Computed values

Calculations on CoNi2Si6 (space group P-3m1) with PBE (remark: doubtful) yield a density of states within about 0.4 eV of the Fermi level of 0.229 states/eV per atom.

Calculations on the (010) surface of orthorhombic Ni2Si (5.6 Å film) with PBE (remark: doubtful: it includes the strain energy of another functional's geometry) yield a surface energy of 2.08 J/m2.

Calculations on Li substituting for Zn in Zn4SnSiO8 (space group I-4) (1 in 8) with MACE-MPA-0+D3(BJ) (machine-learned potential) yield a substitution energy of -0.25 eV.

With PET-OMAD-S (machine-learned potential), we obtain for the (101) surface of Bi2O2Se (space group I4/mmm, no. 139) (11.1 Å film) a surface energy of 0.51 J/m2.

With PW91, we obtain for pyrochlore Lu2Zr2O7 (space group Fd-3m) a mean electron effective mass of 0.56 m_e.

Calculations on a sheet of ordered GaSe0.25S0.75 (space group Cm, no. 8) (1 layer) with PBEsol+D3(BJ) (remark: doubtful: it includes the strain energy of another functional's geometry) yield a formation energy of -0.61 eV/atom.

Calculations on the (11-20) surface of ordered ZnS0.5Se0.5 (space group R3m, no. 160) (5.9 Å film) with revPBE+D3(BJ) (remark: doubtful: it includes the strain energy of another functional's geometry) yield a surface energy of 0.70 J/m2.

Calculations on a Pd substitutional on Ir in A15 Ti3Ir (space group Pm-3n, no. 223) (1 in 8) with PBEsol (remark: doubtful: it includes the strain energy of another functional's geometry) yield a substitution energy of 0.86 eV.

Calculations on CaGe (space group Cmcm, no. 63) with SevenNet-0 (machine-learned potential) yield a formation energy of -0.68 eV/atom.

With PBE+SOC, we obtain for a Hf substitutional on Zr in Zr2CN (space group R-3m, no. 166) (12.5% Hf) a density of states within about 0.4 eV of the Fermi level of 0.256 states/eV per atom.

With WC, we obtain for a neutral Cd interstitial in CdTe (space group P3m1) (36-atom cell) a computed widest gap near the Fermi level of 0.234 eV and a computed gap between filled and empty levels of 0.146 eV. Measurements on undoped CdTe (zincblende, F-43m) find a band gap of 1.56 eV (300 K).

Calculations on the neutral N vacancy (site 6 of 6) in Ga2AlN3 (space group Cm, no. 8) (36-atom cell) with r²SCAN yield a net spin moment of the cell of 1 μB and a largest spin moment on one atom of 0.069 μB.

Calculations on Mg2Zn3CdO6 (space group Cm, no. 8) with LDA (remark: doubtful: it includes the strain energy of another functional's geometry) yield an energy of mixing from MgZn2O3 and MgCd2O3 in the Cm structure of 17.79 meV/atom.

With PET-OMAD-S (machine-learned potential), we obtain for WIrO4 (space group Cmmm, no. 65) (remark: without LO-TO splitting) a highest zone-center phonon frequency of 747 cm-1.

Calculations on the (010) surface of orthorhombic LiInSe2 (12.8 Å film) with PBE yield a surface energy of 0.34 J/m2.

Calculations on LiBiO3 (space group R-3, no. 148) with vdW-DF-cx yield a mean electron effective mass of 0.32 m_e.